Calculations on CuIrS2 [P21/m] with PBEsol yield a calculated lowest direct bandgap of 1.012 eV.
Calculations on V<sub>4</sub>W<sub>5</sub>(0 0 1) [C2/m] (6.5 Å film) with r²SCAN yield a work function of 3.53 eV.
Calculations on HfNb<sub>2</sub>Si<sub>2</sub> [P4/mbm] with PBEsol yield an average DOS within approximately ±0.2 eV of the Fermi level of 0.222 states/eV per atom, a Voigt–Reuss–Hill shear modulus of 127.7 GPa, an E<sub>Hill</sub> of 313.0 GPa, an elastic stiffness c11 of 379.1 GPa, an elastic stiffness c12 of 94.68 GPa and an elastic stiffness c13 of 111.3 GPa.
With HISS, we obtain for Zn substituting for In in wolframite-type InVO4 [P2/c] (1 in 4) a calculated maximum bandgap in the neighbourhood of the Fermi energy of 2.245 eV, a calculated E<sub>LUMO</sub> − E<sub>HOMO</sub> of 0.612 eV, a total magnetization of the cell of 1 μB and a maximum local spin moment of 0.461 μB.
With AM05, we obtain for a Pt atom occupying a Pd lattice site in AgCa<sub>4</sub>Pd [P4/mcc] (1 in 4) (remark: doubtful: it includes the strain energy of another functional's geometry) an energy of substitution of -0.56 eV.
With WC, we obtain for In<sub>2</sub>Mg<sub>3</sub>Zn(1 1 0) [P4/mmm] (4.4 Å film) an average DOS within approximately ±0.2 eV of the Fermi level of 0.532 states/eV per atom.
With PBEsol, we obtain for Zr2Ta3Ge4 [P21/c] an elastic Debye temperature θ<sub>D</sub> of 393.4 K.
Calculations on a Sb atom occupying a Sn lattice site in SnTe<sub>4</sub>Ti [I-4] (1 in 5) with BEEF-vdW (remark: doubtful: it includes the strain energy of another functional's geometry) yield an energy of substitution of 0.57 eV.
Calculations on a neutral Zr vacancy defect in GeLaZr [I4/mmm] (30-atom cell) with r²SCAN yield a mean radial displacement of the defect's first coordination shell (positive outward) of -0.108 Å and a maximum atomic displacement in the host lattice of 0.460 Å.
Calculations on AsSSc<sub>2</sub>(11-20) [R-3m] (5.6 Å film) with r2SCAN+D3(BJ)-ATM yield an average DOS within approximately ±0.2 eV of the Fermi level of 0.388 states/eV per atom.
Calculations on MgSnZr<sub>2</sub>(1 0 0) [I4/mmm] (4.3 Å film) with MS1 yield a work function of 3.66 eV.
Calculations on a S atom occupying a F lattice site in CaF<sub>6</sub>Rb<sub>2</sub>Zn [Fm-3m] (1 in 24) with PBEsol yield a total magnetization of the cell of 1 μB and a maximum local spin moment of 0.534 μB.
With PBEsol, we obtain for CoFeNi<sub>6</sub> [Fm-3m] an average DOS within approximately ±0.4 eV of the Fermi level of 1.149 states/eV per atom, an electron spin polarization in an energy window around E<sub>F</sub> of -69.36 %, a Voigt–Reuss–Hill shear modulus of 113.5 GPa, an E<sub>Hill</sub> of 292.7 GPa, an elastic stiffness c11 of 324.9 GPa and an elastic stiffness c12 of 185.1 GPa.
With PET-MAD-S 1.6 (machine-learned potential), we obtain for Ga5NP4 [Imm2] a cell volume per atom of 18.2 Å³/atom.
With PET-MAD-S 1.6 (machine-learned potential), we obtain for GaS<sub>4</sub>Se<sub>3</sub>Ta<sub>4</sub>Te [R3m] (remark: doubtful: the cell and its end members may not have kept one structure) an energy of mixing ΔE<sub>mix</sub> (reference states: Ta<sub>4</sub>GaTe<sub>4</sub>S<sub>4</sub> and Ta<sub>4</sub>GaSe<sub>4</sub>S<sub>4</sub>, both in space group F-43m) of 6.159 meV per atom.
With EAM (force field), we obtain for Ta5Mo [P-3m1] an elastic stiffness c44 of 67.97 GPa, a polycrystalline Poisson's ratio ν (Hill average) of 0.335, a longitudinal sound velocity v<sub>l</sub> (polycrystalline) of 4.379 km s⁻¹, a shear sound speed (polycrystalline) of 2.181 km s⁻¹ and an elastic Debye temperature θ<sub>D</sub> of 280.4 K.